{"formula": "Pb4SnSe2Te3", "sg": "C2/m, #12", "case": "arsenic substituting for tellurium (As_Te) (site 2 of 2), substituted fraction x = 1/9", "xc": "PET-MAD-S 1.6 (machine-learned potential)", "substitution energy [eV]": 0.8}
{"formula": "Zr4NbCN4", "sg": "R-3m, #166", "case": "neutral interstitial boron (B_i), calculated in a cell of 30 atoms", "xc": "r2SCAN+SOC", "density of states within about 0.4 eV of the Fermi level [states/eV per atom]": 0.302}
{"formula": "HfNbRh6", "sg": "P4/mmm, #123", "xc": "TM", "remark": "doubtful: it includes the strain energy of another functional's geometry", "energy of mixing from NbRh3 and HfRh3 in the Pm-3m structure [meV/atom]": -10.46}
{"formula": "KAgSiF6", "sg": "P312", "case": "neutral K interstitial, 27-atom cell", "xc": "DFT (PBEsol)", "remark": "doubtful", "calculated widest gap near the Fermi level [eV]": 2.396}
{"formula": "orthorhombic PtSi", "sg": "Pnma", "case": "(110) surface, 6.1 Å film", "xc": "GAM", "calculated band gap [eV]": 0.0, "experiment": "bulk PtSi (B31, Pnma): band gap = 0 eV (a metal, no gap)"}
{"formula": "Zr2Sn", "sg": "I4/mmm, #139", "case": "(110) face, t_film = 13.1 Å", "xc": "WC", "remark": "doubtful: it includes the strain energy of another functional's geometry", "surface energy [J/m²]": 1.6}
{"formula": "HfTi2V2N5", "sg": "I4/mmm, #139", "xc": "DFT (PBEsol)", "density of states within about 0.2 eV of the Fermi level [states/eV per atom]": 0.544}
{"formula": "YSeF", "sg": "P21/m", "case": "Sb substituting for Se (site 4 of 4), 1 in 16", "xc": "DFT (PBEsol)", "remark": "doubtful", "substitution energy [eV]": 3.4}